Within r²SCAN, a Zn atom (bonded to 5 O; 2.63 Å from the defect) at interstitial H (charge -1; as a hydroxyl; nearest metals Zn at 2.5 Å, In at 2.5 Å, Zn at 2.6 Å, In at 2.7 Å and Zn at 2.7 Å) in amorphous In-Zn-O with In:Zn = 1:3 (remark: not checked against measurements; a learned potential made the glass; it may ionize in a larger cell; metals trap two of the electrons, and in HSE06 such forms are almost never as stable as charge +1; without the cell's charged background, about 0.2 eV higher per unit of positive charge; with the core hole its sign may differ) is found to have an initial-state Zn 1s core-level binding energy shift relative to the Zn average in the defect-free film of -0.01 eV and an initial-state chemical shift of the Zn 1s XPS binding energy from the same atom's defect-free value of 0.18 eV. A Zn atom (with a share of the trapped electrons; neighbours O at 1.96, 2.06 and 2.20 Å; nearest metal Zn at 2.42 Å; 2.44 Å from the defect) at interstitial H (charge -1; as a hydroxyl; nearest metals Zn at 2.3 Å, Zn at 2.3 Å, Zn at 2.4 Å, Zn at 2.6 Å and Zn at 2.9 Å) in amorphous Ga-Zn-O with Ga:Zn = 1:5 was studied in r²SCAN (remark: not checked against measurements; a learned potential made the glass; it may ionize in a larger cell; metals trap two of the electrons, and in HSE06 such forms are almost never as stable as charge +1; includes a lasting rearrangement of the glass; without the cell's charged background, about 0.2 eV higher per unit of positive charge; with the core hole its sign may differ), where its initial-state Zn 1s core-level binding energy shift relative to the Zn average in the defect-free film equals 0.35 eV and its initial-state chemical shift of the Zn 1s XPS binding energy from the same atom's defect-free value equals 0.67 eV. A Zn atom (bonded to 4 O; 3.75 Å from the defect) at interstitial H (charge -1; as a hydroxyl; nearest metals Zn at 2.3 Å, Zn at 2.5 Å, Zn at 2.5 Å, Zn at 2.5 Å and In at 2.8 Å) in amorphous In-Zn-O with In:Zn = 1:5 was studied in r²SCAN (remark: not checked against measurements; a learned potential made the glass; it may ionize in a larger cell; metals trap two of the electrons, and in HSE06 such forms are almost never as stable as charge +1; includes a lasting rearrangement of the glass; without the cell's charged background, about 0.2 eV higher per unit of positive charge; with the core hole its sign may differ), where its initial-state Zn 1s core-level binding energy shift relative to the Zn average in the defect-free film equals -0.23 eV and its initial-state chemical shift of the Zn 1s XPS binding energy from the same atom's defect-free value equals -0.36 eV.